Simulation summary

TiCuGe [I4/mmm] | PET-OMat-S (machine-learned potential) | G_VRH 67.36 GPa | VRH-averaged elastic modulus E 172.1 GPa | elastic stiffness coefficient c11 192.7 GPa | elastic stiffness coefficient c12 112.6 GPa | elastic stiffness coefficient c13 78.07 GPa | elastic stiffness coefficient c33 239.5 GPa
Li5Na3S4 [Pm] | GGA-PBEsol | G_VRH 14.66 GPa | VRH-averaged elastic modulus E 38.09 GPa | highest zone-center phonon frequency of the computed cell 474.9 cm⁻¹ | ν (Hill average) 0.299 | longitudinal acoustic velocity (polycrystalline average) 5.298 km s⁻¹ | polycrystalline transverse sound velocity 2.836 km s⁻¹
SnCaSr [F-43m] | PET-OMat-S (machine-learned potential) | G_VRH 17.92 GPa | VRH-averaged elastic modulus E 43.92 GPa | elastic stiffness coefficient c11 57.54 GPa | elastic stiffness coefficient c12 11.17 GPa | elastic stiffness coefficient c44 15.08 GPa | ν (Hill average) 0.225
Na4GaI5 [C2/m] | PET-MAD-S 1.6 (machine-learned potential) | G_VRH 9.67 GPa | VRH-averaged elastic modulus E 24.44 GPa | ν (Hill average) 0.264 | longitudinal acoustic velocity (polycrystalline average) 2.770 km s⁻¹ | polycrystalline transverse sound velocity 1.568 km s⁻¹ | θ_D from elastic constants 160.8 K
BiYNa2Te3Se [Pm] | PET-MAD-S 1.6 (machine-learned potential) | G_VRH 18.60 GPa | VRH-averaged elastic modulus E 46.21 GPa | highest zone-center phonon frequency of the computed cell 178.4 cm⁻¹ | enthalpy of mixing ΔH_mix from the P2/m end members Na2YBiSe4 and Na2YBiTe4 4.653 meV/atom | ν (Hill average) 0.242 | longitudinal acoustic velocity (polycrystalline average) 3.181 km s⁻¹
AlInBeSe4 [I-4] | PET-OMat-S (machine-learned potential) | G_VRH 23.88 GPa | VRH-averaged elastic modulus E 59.46 GPa | elastic stiffness coefficient c11 60.07 GPa | elastic stiffness coefficient c12 27.19 GPa | elastic stiffness coefficient c13 29.40 GPa | elastic stiffness coefficient c33 57.21 GPa
Hg2SSe [I-42d] | PET-OMat-S (machine-learned potential) | G_VRH 15.57 GPa | VRH-averaged elastic modulus E 41.82 GPa | elastic stiffness coefficient c11 55.35 GPa | elastic stiffness coefficient c12 38.73 GPa | elastic stiffness coefficient c13 38.74 GPa | elastic stiffness coefficient c33 55.74 GPa
InAg2Ta [P4mm] | PET-OMAD-S (machine-learned potential) | G_VRH 43.69 GPa | VRH-averaged elastic modulus E 117.0 GPa | elastic stiffness coefficient c11 208.6 GPa | elastic stiffness coefficient c12 66.72 GPa | elastic stiffness coefficient c13 101.6 GPa | elastic stiffness coefficient c33 140.8 GPa
SnPb3Te4 [R-3m] | GFN1-xTB (tight binding) | G_VRH 52.49 GPa | VRH-averaged elastic modulus E 134.0 GPa | elastic stiffness coefficient c11 172.5 GPa | elastic stiffness coefficient c12 36.40 GPa | elastic stiffness coefficient c13 89.37 GPa | elastic stiffness coefficient c33 123.5 GPa
NbVC [P4/nmm] | PET-MAD-S 1.6 (machine-learned potential) | G_VRH 138.7 GPa | VRH-averaged elastic modulus E 349.1 GPa | elastic stiffness coefficient c11 427.1 GPa | elastic stiffness coefficient c12 199.5 GPa | elastic stiffness coefficient c13 129.4 GPa | elastic stiffness coefficient c33 406.2 GPa
SrNaSb [F-43m] | PET-OMAD-S (machine-learned potential) | G_VRH 10.30 GPa | VRH-averaged elastic modulus E 26.79 GPa | elastic stiffness coefficient c11 38.25 GPa | elastic stiffness coefficient c12 14.46 GPa | elastic stiffness coefficient c44 9.35 GPa | ν (Hill average) 0.301
Ba4Li3AgSb4 [Imm2] | PET-OMat-S+D3(BJ) (machine-learned potential) | G_VRH 24.56 GPa | VRH-averaged elastic modulus E 59.40 GPa | ν (Hill average) 0.209 | longitudinal acoustic velocity (polycrystalline average) 3.567 km s⁻¹ | polycrystalline transverse sound velocity 2.163 km s⁻¹ | θ_D from elastic constants 227.3 K